DFT results

W₃NbS₂Se₄Te₂ in P3m1 / DFT-LDA / near-Fermi-level density of states (DOS, window half-width ≈ 0.4 eV) 0.291 states/eV per atom
V₃Mn₅Co₃Zn in P3m1, lattice fixed to that of Nb₃Mn₅Co₃Zn / DFT (PBEsol) (remark: doubtful) / near-Fermi-level density of states (DOS, window half-width ≈ 0.4 eV) 1.330 states/eV per atom / spin polarisation near the Fermi level -4.39 % / maximum site-projected spin moment 1.336 μ_B